Q: What does r²SCAN give for Ni on Ge's site in GeSi3 (space group P-4m2) (an ordered alloy)?
A: The distance from the Ni atom to its nearest neighbour, Si (charge -1) is 2.22 Å and the displacement of the Ni atom from the lattice site (charge -1) is 0.03 Å.

Q: What does HSE give for Ni on C's site in 4H-SiC (space group P63mc) (on the 2a site with 4 Si neighbours at a mean 1.89 Å)?
A: The distance from the Ni atom to its nearest neighbour, Si (charge +2) is 2.12 Å, the displacement of the Ni atom from the lattice site (charge +2) is 1.32 Å, the distance from the Ni atom to its nearest neighbour, Si (charge +1) is 2.10 Å, the displacement of the Ni atom from the lattice site (charge +1) is 0.26 Å, the distance from the Ni atom to its nearest neighbour, Si (charge 0) is 2.05 Å and the displacement of the Ni atom from the lattice site (charge 0) is 0.31 Å.